DFT results

Within HSE, a CdZn3Se4(001) slab (Amm2, orthorhombic) (terminated by half a plane of CdZn, with 2 Se beneath, from the bulk band edges) is found to have an electron affinity (EA) of 3.78 eV.
Within HSE, a melilite-type Ca2ZnSi2O7(110) slab (SiO-terminated, with 2 O beneath, from the bulk band edges) is found to have an electron affinity (EA) of 1.51 eV.
a CuNiF4(001) slab (P2_1/c, monoclinic) (F-terminated, with F and CuNi beneath, from the bulk band edges) was studied in r2SCAN+U, where its electron affinity (EA) equals 5.80 eV.
Within HSE, a BaSb2B4O12(010) slab (C2/c, monoclinic) (terminated by 2 O, with Ba (out of BaB2), 2 B (out of BaB2), 2 O and 2 O beneath, from the bulk band edges) is found to have an electron affinity (EA) of 4.05 eV.
Within r2SCAN+rVV10, the (100) facet of CrTe3 (chromium tritelluride) (P2_1/c, monoclinic) (Te-terminated, with 2 Te beneath, from the bulk band edges) is found to have an electron affinity (EA) of 4.75 eV.
a Ba3SrNb2O9(10-14) slab (P6_3/m, hexagonal) (terminated by 2 O, with O beneath, from the bulk band edges) was studied in HSE, where its electron affinity (EA) equals 1.16 eV.
Within r2SCAN+rVV10, an α-caesium chloride(321) slab (CsCl-terminated, with CsCl beneath, from the bulk band edges) is found to have an electron affinity (EA) of 0.27 eV.
Within r²SCAN, a SrY2RhO6(001) slab (P2_1/c, monoclinic) (YO-terminated, with YO beneath, from the bulk band edges) is found to have an electron affinity (EA) of 3.61 eV.
a Nd3TaO7(011) slab (C222_1, orthorhombic) (O-terminated, with O, O and 2 O beneath, from the bulk band edges) was studied in r²SCAN (remark: 4f levels left out), where its electron affinity (EA) equals 2.13 eV.
Within HSE, a trigonal iron thiogallate(0001) slab (S-terminated, with Ga beneath, from the bulk band edges) is found to have an electron affinity (EA) of 3.45 eV.
The (011) surface of Li3Sr2NbN4 (Pnnm) (ending in Li over Li and N, from the bulk band edges) was studied in r²SCAN, where its electron affinity (EA) equals 0.48 eV.
Within r2SCAN+rVV10, a C10H8CoN2S2(110) slab (C2/c, monoclinic) (H-terminated, with H, C, C, H, CoN, N, CH, C, S and C2S beneath, from the bulk band edges) is found to have an electron affinity (EA) of 3.22 eV.
The (001) surface of MnAlF5 (Cmcm) (ending in half a plane of AlF over 2 F, from the bulk band edges) was studied in r2SCAN+U, where its electron affinity (EA) equals 4.11 eV.
Within HSE, the (10-1) surface of Ag2Cr2O7 (P-1) (ending in O over O and CrO, from the bulk band edges) is found to have an electron affinity (EA) of 5.72 eV.
Within r²SCAN, the (001) surface of EuBi2O4Br (P4/mmm) (ending in half a plane of Br over Bi, from the bulk band edges) is found to have an electron affinity (EA) of 6.11 eV.
a C3H10N2TeZn(001) slab (Pbcm, orthorhombic) (H-terminated, with H and N beneath, from the bulk band edges) was studied in r2SCAN+rVV10, where its electron affinity (EA) equals 0.68 eV.
Within r²SCAN, a Mg3Ga2S6(10-11) slab (R3, rhombohedral) (terminated by half a plane of Ga, with S beneath, from the bulk band edges) is found to have an electron affinity (EA) of 4.22 eV.
a Ba2Nb2O7(130) slab (Cmc2_1, orthorhombic) (O-terminated, with O and Ba beneath, from the bulk band edges) was studied in HSE, where its electron affinity (EA) equals 2.29 eV.
The (10-10) surface of AuAlS2 (P63/mmc) (ending in AuS2 over 2 Al, from the bulk band edges) was studied in r²SCAN, where its electron affinity (EA) equals 4.49 eV.
The (01-1) surface of C8H11NO7 (P-1) (ending in H over O, half a plane of H, half a plane of H, H, NHO, H2O and H3O, from the bulk band edges) was studied in r2SCAN+rVV10, where its electron affinity (EA) equals 2.89 eV.
Within HSE, a Cd2SnGeP4(110) slab (I-4, tetragonal) (CdGeP2-terminated, with P beneath, from the bulk band edges) is found to have an electron affinity (EA) of 4.26 eV.
The (010) surface of Al5O3N3 (Pmm2) (ending in AlN over AlN and O, from the bulk band edges) was studied in HSE, where its electron affinity (EA) equals 1.80 eV.
Within r2SCAN+U, a Mn3In2Sb3O14(110) slab (C2/m, monoclinic) (terminated by half a plane of O, with O beneath, from the bulk band edges) is found to have an electron affinity (EA) of 4.85 eV.
The (110) surface of Ba4TeSe2S (Imma) (ending in Ba4TeSe2S over Ba4TeSe2S, from the bulk band edges) was studied in r2SCAN+rVV10, where its electron affinity (EA) equals 2.46 eV.